First-principles data

We ran PET-OMat-S (machine-learned potential) on Co4Ni (Immm) (+2% biaxial strain in the (100) plane) and found that its V/N is 11.1 A^3/atom.
When MnFeGe (Pmmn, orthorhombic) (+0.8% (001) biaxial strain) is calculated with PBEsol+DMFT, the highest long-lived on-site d-electron moment in the paramagnetic (PM) phase is 2.773 μ_B and the maximum instantaneous local moment of a d shell is 3.120 μ_B.